Calculated properties

DFT-HSE06 run on wolframite-type magnesium molybdate, point defect Ca_Mg, substituted fraction x = 1/4 (remark: doubtful: it includes the strain energy of another functional's geometry) finished: ΔE_sub = -0.66 eV
r2SCAN-L run on Sc2PBi (space group R-3m), Hf substituting for Sc, 1 in 14 (remark: doubtful: it includes the strain energy of another functional's geometry) finished: ΔE_sub = 0.82 eV